trigonal Bi2SbSe3 (space group P-3m1)
functional: HSE06 with spin-orbit coupling
Eg (HSE06+SOC): 0.00 eV
E_inv (HSE06, negative for inverted bands): -0.19 eV

trigonal Sb4Si2Te3 (space group P-3m1)
functional: HSE06 with spin-orbit coupling
Eg (HSE06+SOC): 0.06 eV
E_inv (HSE06, negative for inverted bands): 0.06 eV

tetragonal SnPb2CaTe2Se2 (space group P4/mmm)
functional: HSE06 with spin-orbit coupling
Eg (HSE06+SOC): 0.00 eV
E_inv (HSE06, negative for inverted bands): -0.67 eV

hexagonal calcium gold arsenide (CaAuAs) (space group P6_3/mmc)
functional: HSE06 with spin-orbit coupling
Eg (HSE06+SOC): 0.00 eV